Al₆Cu₂Ru (Cmmm), point defect Pb_Al (next to 2 Cu and 2 Ru), x_Pb = 4.17% | PBE | electronic density of states near the Fermi level (within about 0.4 eV) 0.441 states/eV per atom
VMoS₄ (P6̄m2), point defect v_Mo⁰, 24 atoms per supercell | PBE+D3(BJ) | electronic density of states near the Fermi level (within about 0.4 eV) 0.617 states/eV per atom | DOS spin polarization near E_F -9.23 % | largest single-site spin moment (m_max) 0.667 Bohr magnetons
L12 Au₃Ag (Pm3̄m) | PW91 | electronic density of states near the Fermi level (within about 0.4 eV) 0.286 states/eV per atom
TiSTe, point defect Te_Ti⁰ in a sheet, with +3% equibiaxial in-plane strain applied to a 36-atom cell | AM05 | electronic density of states near the Fermi level (within about 0.4 eV) 0.383 states/eV per atom
AlGaNAs (R3m), point defect Sn_Al, sublattice concentration 1/7 | PBEsol | electronic density of states near the Fermi level (within about 0.4 eV) 0.105 states/eV per atom
HgBa (Pm3̄m) | vdW-DF2 | electronic density of states near the Fermi level (within about 0.4 eV) 0.692 states/eV per atom
MoVSTe₃ (P3m1) | r²SCAN+rVV10 | electronic density of states near the Fermi level (within about 0.4 eV) 0.196 states/eV per atom | DOS spin polarization near E_F -1.75 % | largest single-site spin moment (m_max) 1.173 Bohr magnetons
Sn₂Mn₆YSi₂Ge₂ (P6/mmm) | PBEsol | electronic density of states near the Fermi level (within about 0.4 eV) 0.585 states/eV per atom | DOS spin polarization near E_F 6.14 % | largest single-site spin moment (m_max) 2.026 Bohr magnetons
Ni₆Co₃RuFe₂ (Cm) | PBEsol | electronic density of states near the Fermi level (within about 0.4 eV) 1.402 states/eV per atom | DOS spin polarization near E_F -31.71 % | largest single-site spin moment (m_max) 1.955 Bohr magnetons | formation energy referenced to the R3m phases of FeCoNi₂ and RuCoNi₂ -1.341 meV atom⁻¹
Si₃CGe₂ (P3m1), point defect P_Ge (site 2 of 2), x_P = 12.5% | r2SCAN | electronic density of states near the Fermi level (within about 0.4 eV) 0.159 states/eV per atom
B₄N₃P (Cm) | PBE | electronic density of states near the Fermi level (within about 0.4 eV) 0.155 states/eV per atom
Al₂Ga₂N₃P (P3m1), point defect N_P⁰, 32 atoms per supercell | PBEsol | electronic density of states near the Fermi level (within about 0.4 eV) 0.051 states/eV per atom
AuPtBa₂As₂ (P6̄m2) | PBEsol (remark: doubtful) | electronic density of states near the Fermi level (within about 0.4 eV) 0.331 states/eV per atom
NbTa₄C₅ (R3̄m) | WC | electronic density of states near the Fermi level (within about 0.4 eV) 0.337 states/eV per atom
Ag₄Gd₃Li (Im3̄m) | PBEsol (remark: doubtful) | electronic density of states near the Fermi level (within about 0.4 eV) 1.548 states/eV per atom
Zr₂HfN₃ (P2/m), point defect Nᵢ⁰, 24 atoms per supercell | r²SCAN+SOC | electronic density of states near the Fermi level (within about 0.4 eV) 0.255 states/eV per atom